Computed values

We ran GGA-PBEsol on a W dopant on a Pu site in Na₃PuO₄ (Fmmm, #69) (sublattice concentration 1/4) and found that its net μ_spin per cell is 10 μ_B and its largest local magnetic moment (spin contribution) is 2.926 μ_B.

When CaHf₃N (R-3m, #166) is calculated with GGA-PBEsol, the density of states N(E) averaged over approximately EF ± 0.4 eV is 0.763 states/eV per atom.

We ran DD-r2SCANH on a Ga dopant on a Pb site in CsAgPbF₆ (P312, #149) (x_Ga = 25%) (remark: doubtful) and found that its computed max. energy gap near EF is 2.648 eV.

When a neutral Rh-on-Zr antisite in Zr₂TaRh (P4/mmm, #123) (32-site supercell) is calculated with HSE, the density of states N(E) averaged over approximately EF ± 0.4 eV is 0.625 states/eV per atom.

When a neutral In vacancy (site 3 of 7) in In7AlN8 (P3m1) (48-atom cell) is calculated with r²SCAN, the average displacement of first-nearest-neighbor atoms away from the defect site is 0.222 Å and the largest displacement of a host atom is 0.239 Å.

When a neutral P-on-Ag antisite in a sheet of Ag₂CdP₂S₆ (33-site supercell) is calculated with GGA-PBEsol (remark: doubtful), the E_vac − E_VBM is 5.17 eV.

We ran r²SCAN on Li₄Rh₂AlGa (P-4m2, #115) and found that its D_calc is 5.214 g/cc, its average nearest-neighbor distance is 2.557 Å, its avg. distance from Ga to its 8 NNs is 2.569 Å and its avg. distance from Al to its 8 NNs is 2.582 Å.

We ran r²SCAN on a Mn dopant on a vanadium site in C15 TaV₂ (sublattice concentration 1/16) and found that its density of states N(E) averaged over approximately EF ± 0.4 eV is 1.174 states/eV per atom.

When a neutral Ag-on-Al antisite (site 1 of 2) in LiAgAl2Se4 (I-4) (32-atom cell) is calculated with GGA-PBEsol (remark: doubtful: the moment doesn't fit the electron count, so bands are partly filled on this k-mesh), the net μ_spin per cell is 1.323 μ_B and the largest local magnetic moment (spin contribution) is 0.163 μ_B.

When a neutral Sr monovacancy in Sr₃AlO (Pm-3m, #221) (40-site supercell) is calculated with optB88-vdW, the density of states N(E) averaged over approximately EF ± 0.4 eV is 0.725 states/eV per atom.

When BaCaFe2O6 (P4/mmm) is calculated with GGA-PBEsol, the density of states N(E) averaged over approximately EF ± 0.4 eV is 0.247 states/eV per atom, the spin polarisation in the vicinity of the Fermi level is -33.77 % and the largest local magnetic moment (spin contribution) is 2.668 μ_B.

We ran MACE-MPA-0 (machine-learned potential) on Mo₂InGaO₈ (C2, #5) and found that its volume per atom is 11.9 Å³/atom.

When Au substituting for Ag in ScAg2In (Fm-3m) (1 in 16) is calculated with HSE, the energy of substitution is -0.73 eV.

We ran HISS on Au₂GeSb (R-3m, #166) and found that its density of states N(E) averaged over approximately EF ± 0.4 eV is 0.376 states/eV per atom.

We ran r2SCAN+D3(BJ) on Si substituting for Al (6-fold site) in Y3Pd2Al7 (R-3m) (3.57% Si) and found that its density of states N(E) averaged over approximately EF ± 0.4 eV is 0.441 states/eV per atom.

When a neutral O interstitial defect in Hf₄C₃S (R-3m, #166) (32-site supercell) is calculated with GGA-PBEsol, the density of states N(E) averaged over approximately EF ± 0.4 eV is 0.200 states/eV per atom.

When a Li dopant on a Nb site in NbS (P-3m1, #164) (sublattice concentration 1/18) is calculated with GGA-PBEsol, the density of states N(E) averaged over approximately EF ± 0.4 eV is 0.556 states/eV per atom.

We ran r2SCAN+rVV10 on a (100) slab of Ni₂HfGe₂ (I4/mmm, #139) (thickness t = 3.8 Å) and found that its density of states N(E) averaged over approximately EF ± 0.2 eV is 0.642 states/eV per atom.

We ran GGA-PBEsol on Ge substituting for As in In3AlP2As2 (Amm2) (1 in 8) and found that its energy of substitution is 1.37 eV.

When Ca₂Bi₃ (C2/m, #12) is calculated with PET-OMat-S (machine-learned potential), the bulk modulus K is 38 GPa.

When a slab cut parallel to the (110) plane of Sc₂PtSn (with a thickness of about 9 Å, orientation given in the ordered crystal's own axes) is calculated with GGA-PBEsol, the workfunction is 3.76 eV.

When a (010) slab of Ba₂Au₂Sn (Immm, #71) (thickness t = 12.8 Å) is calculated with GGA-PBEsol, the workfunction is 3.40 eV.

We ran GGA-PBEsol on PuB₂C (R-3m, #166) and found that its density of states N(E) averaged over approximately EF ± 0.4 eV is 1.298 states/eV per atom, its spin polarisation in the vicinity of the Fermi level is 80.66 % and its largest local magnetic moment (spin contribution) is 4.266 μ_B.

When a neutral Si monovacancy (next to 8 Nb and 2 Si) in Nb₄VSi₃ (C2/c, #15) (32-site supercell) is calculated with r²SCAN, the average displacement of first-nearest-neighbor atoms away from the defect site is -0.034 Å and the largest displacement of a host atom is 0.074 Å.

When Mg₂CoWO₆ (R3, #146) is calculated with HSE, the computed max. energy gap near EF is 3.566 eV, the computed HOMO-LUMO energy gap ΔEHL is 3.566 eV and the largest local magnetic moment (spin contribution) is 2.656 μ_B.

When a neutral vanadium-on-W antisite in V₃W (P4/mmm, #123) (32-site supercell) is calculated with HISS, the density of states N(E) averaged over approximately EF ± 0.4 eV is 1.022 states/eV per atom.

We ran r²SCAN on Ga2Al2PSb2As (Pmm2) and found that its hole effective mass (harmonic mean over directions) is 0.168 mₑ, its G_Hill is 40.15 GPa, its aggregate Young's modulus Y (VRH) is 100.1 GPa, its ΔH_mix relative to Ga₂Al₂PAs₃ (Pmm2) and Ga₂Al₂PSb₃ (Pmm2) is 29.66 meV per atom, its ν (Hill average) is 0.246 and its calculated Vickers hardness (empirical relation) is 6.062 GPa.

We ran HSE03 on CoPd₂PtNi₈B₄ (Cm, #8) and found that its computed Eg is 0.00 eV.

We ran SOGGA11 on Cu2Ti3CrS8 (R-3m) (remark: not the ground state; doubtful) and found that its spin polarisation in the vicinity of the Fermi level is -5.00 %.

When a neutral Zn monovacancy (site 4 of 4) in Cd₂Zn₄S₅Se (Cm, #8) (36-site supercell) is calculated with r²SCAN, the average displacement of first-nearest-neighbor atoms away from the defect site is -0.042 Å and the largest displacement of a host atom is 0.297 Å.

We ran HISS on KGaPo₂ (I4/mcm, #140) and found that its electron effective mass m* is 0.24 mₑ.

When the (001) surface of BaTeSe2 (C2/c) (14.4 Å film) is calculated with rVV10, the electron affinity is 4.42 eV.